Calculated properties

r2SCAN meta-GGA predicts that Ir4SiGe (P-6m2) has an electronic density of states near the Fermi level (within about 0.2 eV) of 0.464 states/eV per atom.